Formula & System & Method & Remark & Result \\
\hline
MoF6 on free-standing graphene & adsorbed as the whole molecule, 0.77 per square nanometre & RPBE-D3//r²SCAN+rVV10 & not checked against measurements & adsorption energy, negative when adsorption is favourable -0.58 eV \\
amorphous 4:1:1 indium-gallium-zinc oxide & O atom (neighbours Ga at 1.80 Å (which has 3 O), Zn at 1.95 Å (4 O), In at 2.19 Å (6 O); 1.92 Å from the defect) at an O vacancy holding one H (charge 0; as H on metal; the missing O was bonded to 2 In, 1 Ga and 1 Zn; nearest metals Zn at 2.0 Å, In at 2.3 Å, In at 2.3 Å, Ga at 2.3 Å and Ga at 3.3 Å) & r²SCAN & a learned potential made the glass; it may ionize in a larger cell; this form is never the stable one in HSE06 & s-orbital spin population in the atom's PAW sphere 0.005 electrons; spin-up minus spin-down p occupancy of the atom's PAW sphere 0.057 electrons \\